La2In2Zn2TeSe5 (#6) by AM05 -> hole effective mass m_h* harmonically averaged over directions 0.571 m₀
Ca3N2 (C2/m), (001) surface, 15.1 Å film by HSE06 -> CBM depth below vacuum 2.64 eV
Zn2SiF8 (#12), Cl-for-F substitution (2-fold site), substituted fraction x = 1/24 by SevenNet-l3i5 (machine-learned potential) -> substitution energy E_sub 2.67 eV
Y3SnTe2 (#71), I-for-Te substitution, x_I = 10% by r²SCAN+SOC -> average DOS within approximately ±0.4 eV of the Fermi level 0.370 states/eV per atom
V3SiC (#62) by r2SCAN -> average DOS within approximately ±0.4 eV of the Fermi level 0.586 states/eV per atom
Y3Ir7B2 (#12), neutral Ir vacancy (6-fold site), supercell size: 36 atoms by MVS -> average DOS within approximately ±0.4 eV of the Fermi level 0.656 states/eV per atom
ZrCuSn (#186) by r2SCAN -> average DOS within approximately ±0.2 eV of the Fermi level 0.414 states/eV per atom
CoNiCu6 (#156) by PBEsol -> incompressibility 183 GPa
La8As2PNS3 (#12) by PET-OMat-S (machine-learned potential) -> E_form -1.66 eV/atom
In3Ga2P2Sb3 (11-20) (#160), 4.3 Å slab by HISS+SOC -> valence band maximum below the vacuum level 5.63 eV
TaNbNi2Al4 (#8), W-for-Ta substitution, substituted fraction x = 1/4 by LDA -> average DOS within approximately ±0.4 eV of the Fermi level 0.710 states/eV per atom
HfPdSi2 (#26) by PBEsol (remark: without LO-TO splitting) -> highest phonon wavenumber at q = 0 (without LO–TO splitting) 356 1/cm
HfCoGe2 (P4/nmm) by PBEsol (remark: without LO-TO splitting) -> highest phonon wavenumber at q = 0 (without LO–TO splitting) 310 1/cm
TeAsCl, S-for-Cl substitution in a sheet, substituted fraction x = 1/12 by PBEsol -> theoretical largest energy gap near the Fermi level 1.653 eV, theoretical gap between the highest occupied and lowest unoccupied levels 0.000 eV
zirconium monotelluride (ZrTe) (#187), W-for-Zr substitution, substituted fraction x = 1/18 by LDA (remark: doubtful: it includes the strain energy of another functional's geometry) -> substitution energy E_sub 4.09 eV
LuAgTe2 (#164) by r2SCAN -> mean atomic volume 28.0 Å³ per atom
W2NCl8 (#2), O-for-N substitution, substituted fraction x = 1/4 by HSE06 -> average DOS within approximately ±0.4 eV of the Fermi level 0.244 states/eV per atom
AgCoF4 (#65), Ir-for-Co substitution, substituted fraction x = 1/4 by r²SCANh (remark: not the ground state) -> theoretical gap between the highest occupied and lowest unoccupied levels 0.000 eV, net μ_spin per cell 12 Bohr magnetons, maximum site-projected spin moment 3.230 Bohr magnetons
Ag2CdP2S6, neutral P antisite on the Ag site in a sheet, supercell size: 33 atoms by HSE06 (remark: doubtful) -> valence band maximum below the vacuum level 5.80 eV
ZrTi2In5 (100) (#139), 6.4 Å slab by r2SCAN -> avg. NN distance r_NN 2.934 Å, slab thickness between the outermost nuclei 4.647 Å, smallest interatomic separation 2.779 Å
Fr3IrF6 (#225) by HSE06 -> E_form -2.34 eV/atom
Ba4InO, film, in (001) orientation,, slab thickness of about 9 Å, indexed in the ordered cell, Ba atoms nearest the surface replaced with Pb by HSE06 -> work function Φ 2.33 eV
Ag3Zn3Al (#176), neutral Al antisite on the Zn site, supercell size: 28 atoms by HISS -> average DOS within approximately ±0.4 eV of the Fermi level 0.206 states/eV per atom
Hf3Zr9Mo3C13F2 (#1), dopants far apart by HSE03 -> average DOS within approximately ±0.4 eV of the Fermi level 0.215 states/eV per atom
La2Pd2O5 (P42/m), Ag substituting for Pd, 1 in 8 by r2SCAN -> substitution energy E_sub 1.22 eV
RbKMnF6 (F-43m), neutral Rb vacancy, 36-atom cell by r2SCAN -> mean outward displacement of first-shell atoms from the defect site 0.044 Å, maximum displacement of a host atom from its unrelaxed position 0.049 Å
VWTaC3 (P3m1), (11-20) surface, 7.6 Å film by PBEsol -> γ_surf 3.20 J/m^2
Sc2Ir6B (#225), Ti-for-Sc substitution, substituted fraction x = 1/8 by HSE06 -> average DOS within approximately ±0.4 eV of the Fermi level 0.296 states/eV per atom
PbCdSn2S4 (#6) by r²SCAN+rVV10 (remark: doubtful: the gap is so narrow that the bands may be inverted) -> hole effective mass m_h* harmonically averaged over directions 0.205 m₀
SrMgZn2Ge2 (#164) by PBEsol -> average DOS within approximately ±0.4 eV of the Fermi level 0.204 states/eV per atom
ZrSnPtS6 (#156), Sb-for-S substitution (site 2 of 6), substituted fraction x = 1/24 by N12 (remark: doubtful) -> net μ_spin per cell 0.308 Bohr magnetons, maximum site-projected spin moment 0.058 Bohr magnetons
Ag2AuGaF6 (010) (#12), 8.5 Å slab by WC -> CBM depth below vacuum 4.90 eV